Computed values

Crystal, Space group, System, experimental value, Method, Remark, Result
NiNb2S5, Cmcm, "sheet, 2 layers", -, PBE+D3(BJ), -, cleavage energy Ecl 0.49 J m⁻²
ordered InAs0.5P0.5, P-4m2, "C atom occupying a P lattice site (site 1 of 2), 1 in 6", -, PBEsol, -, substitutional energy 3.33 eV
ordered Sn0.5Ge0.5Bi2Te4, C2/m, "sheet, 2 layers", -, r²SCAN+rVV10, -, calculated smallest valence-to-conduction band gap at the same k-point 0.774 eV
Ruddlesden-Popper CdRb2Cl4(100) surface, -, 13.0 Å film, -, PBEsol, -, mean nearest-neighbour distance 2.753 Å; extent of the slab's atomic coordinates along the surface normal 10.81 Å; smallest interatomic separation 2.512 Å
AlIn2Sb3, I-4m2, -, -, HSE06@PBE, -, calculated smallest valence-to-conduction band gap at the same k-point 0.906 eV
LiI, -, "(110) film, about 10 Å thick", -, HSE03, -, calculated E_gap 4.31 eV
NiCoSi, F-43m, "neutral Ni antisite on the Co site, 24-atom cell", -, PW91, -, electronic density of states near the Fermi level (within about 0.4 eV) 1.204 states/eV per atom; spin polarisation in the vicinity of the Fermi level -52.66 %; net magnetic moment of the simulation cell (spin only) 11.1 μB; largest single-site spin moment (m_max) 1.400 μB
AlGa2P2As(11-20) surface, P3m1, 7.8 Å film, -, PBEsol, -, conduction band minimum below the vacuum level 4.27 eV
fcc Cu, -, "Al at a substitutional site, 1 in 27", -, PBEsol, "doubtful: the k-mesh, or the interpolation on it, may be too coarse", electronic density of states near the Fermi level (within about 0.4 eV) 0.327 states/eV per atom
TiTa3Mo4, Cmm2, "Hf substituting for Mo (site 4 of 4), 25% Hf", -, r2SCAN, -, electronic density of states near the Fermi level (within about 0.4 eV) 1.013 states/eV per atom
cubic AlSb, -, -, "band gap 1.58 eV (zincblende, 300 K)", PBEsol, -, calculated largest energy gap near the Fermi level 1.131 eV; calculated HOMO-LUMO energy gap ΔEHL 1.131 eV
CaI2, Pnnm, -, CaI2 (P-3m1): formation enthalpy -536.8 kJ/mol (298.15 K), PBEsol, -, ΔEf -1.79 eV per atom
Mo2Nb, Fmmm, -, -, PET-OMAD-S (machine-learned potential), -, lowest zone-center optical phonon frequency (negative if imaginary) 141.9 cm-1
InGaSe2, P3m1, "sheet, 2 layers", -, HSE06@PBE, -, conduction band minimum below the vacuum level 4.35 eV
InSbTe3, R3m, -, -, PET-MAD-S 1.6 (machine-learned potential), doubtful: it includes the strain energy of another functional's geometry, ΔEf -0.27 eV per atom
MoW2S5Se, Cm, "sheet, 2 layers", -, PBE+D3(BJ), doubtful, conduction band minimum below the vacuum level 3.72 eV
LiAgReI6, R3, "sheet, 1 layer", -, optB88-vdW, doubtful: it includes the strain energy of another functional's geometry, ΔEf -0.57 eV per atom
ordered Zr0.25Hf0.75O2(100) surface, Cmmm, 6.8 Å film, -, PBEsol, -, conduction band minimum below the vacuum level 3.51 eV
WTaS2Se2, Pm, -, -, PBEsol, doubtful: it includes the strain energy of another functional's geometry, ΔEf -0.87 eV per atom
NbZrN2(11-20) surface, P-6m2, 6.1 Å film, -, PBE, -, mean nearest-neighbour distance 2.101 Å; extent of the slab's atomic coordinates along the surface normal 4.590 Å; smallest interatomic separation 2.007 Å
low cristobalite (SiO2), -, "(001) slab, 7.1 Å film", SiO2 (phase not stated): mean surface energy 0.307 J/m² (silica), PET-OMat-S (machine-learned potential), -, surface energy 1.90 J m⁻²
Ag3Co, Pm-3m, -, -, LDA, -, largest single-site spin moment (m_max) 1.510 μB
ordered Ni2Ge0.5Si0.5(010) surface, Pmn21, 10.0 Å film, -, PBEsol, -, electronic density of states near the Fermi level (within about 0.2 eV) 0.626 states/eV per atom
Cu3Al5, Pmm2, "neutral Al vacancy (site 2 of 4), 32-atom cell, Cu-rich", -, SevenNet-0 (machine-learned potential), -, formation enthalpy -0.21 eV